HSE06 gives cubic Ba2 Ga1 O6 Sb1 [Fm-3m, No. 225] an electron effective mass of 0.20 m₀.
r2SCAN gives rhombohedral MgGeO3 (magnesium metagermanate) [R32, No. 155] an electron effective mass of 0.33 m₀.
LDA (VWN) gives trigonal Cd1 Mg1 O3 Zn1 [P3m1, No. 156] an electron effective mass of 0.16 m₀.
r²SCAN+rVV10 gives KVOBr3Cl [P1] (remark: doubtful) an electron effective mass of 3.24 m₀.
PBEsol gives orthorhombic O4 Pb1 Zr1 [Cmmm, No. 65] an electron effective mass of 0.26 m₀.
TASK gives tetragonal B1 Li1 N2 Na2 [I4/mmm, No. 139] an electron effective mass of 0.54 m₀.
PBEsol gives orthorhombic Al1 In1 N4 Sc2 [Cmmm, No. 65] (remark: doubtful) an electron effective mass of 0.28 m₀.
HSE06 gives rhombohedral Ca1 Cd1 O2 [R-3m, No. 166] an electron effective mass of 0.31 m₀.